Calculated properties

- rhombohedral Cd6MgSe6Te (space group No. 160): LDA heat of formation -0.57 eV atom⁻¹
- La3HfSc2Ga6 (space group Cmmm): revTPSS (remark: doubtful: it includes the strain energy of another functional's geometry) heat of formation -0.58 eV atom⁻¹
- KOsF6 (space group R-3m): vdW-DF-C09 heat of formation -2.34 eV atom⁻¹
- monoclinic Se8TiZr3 (space group No. 8): AM05 (remark: doubtful: it includes the strain energy of another functional's geometry) heat of formation -1.20 eV atom⁻¹
- HgRh2NiC (space group P4/mmm): MACE-MPA-0 (machine-learned potential) heat of formation 0.09 eV atom⁻¹
- Ni3InSnSe2 (space group R-3m): PBEsol heat of formation -0.36 eV atom⁻¹
- monoclinic AlCaInO4 (space group No. 11): rMS-RPBEl heat of formation -2.31 eV atom⁻¹
- Na4BrCl3 (space group Amm2): r2SCAN heat of formation -1.93 eV atom⁻¹
- rhombohedral AuNiTe2 (space group No. 166): TM (remark: doubtful: it includes the strain energy of another functional's geometry) heat of formation -0.05 eV atom⁻¹
- Ra2LaOsO6 (space group Fm-3m): PBEsol (remark: not the ground state) heat of formation -2.43 eV atom⁻¹
- Na2YSbSe4 (space group P2/m): MS2 (remark: doubtful: it includes the strain energy of another functional's geometry) heat of formation -1.25 eV atom⁻¹
- orthorhombic IrMnNiV (space group No. 47): r2SCAN+rVV10 (remark: doubtful) heat of formation -0.40 eV atom⁻¹
- orthorhombic GaW (space group No. 63): mBEEF heat of formation 0.21 eV atom⁻¹
- cubic F6GaLa (space group No. 225): BEEF-vdW heat of formation -3.47 eV atom⁻¹
- monoclinic CdNaTe2Tl (space group No. 12): PBEsol heat of formation -0.49 eV atom⁻¹
- ZrAl2Ga (space group P4/mmm): BEEF-vdW (remark: doubtful: it includes the strain energy of another functional's geometry) heat of formation -0.44 eV atom⁻¹
- rhombohedral LaO3Y (space group No. 155): PBEsol heat of formation -3.49 eV atom⁻¹
- rhombohedral Mo2O6TaTi (space group No. 146): PBEsol heat of formation -2.14 eV atom⁻¹
- cubic GaTa3 (space group No. 223): rSCAN heat of formation -0.12 eV atom⁻¹
- tetragonal Pd2PtSc3 (space group No. 123): r2SCAN+rVV10 heat of formation -1.06 eV atom⁻¹
- cubic CuGaIrPd (space group No. 216): SOGGA heat of formation -0.33 eV atom⁻¹
- MgZn3Se3Te (space group Pmm2): TPSS heat of formation -0.76 eV atom⁻¹
- ReMoSSe3 (space group P3m1): LDA (remark: doubtful: it includes the strain energy of another functional's geometry) heat of formation -0.47 eV atom⁻¹
- cubic Cl6Cs2GeHg (space group No. 225): PBEsol heat of formation -1.32 eV atom⁻¹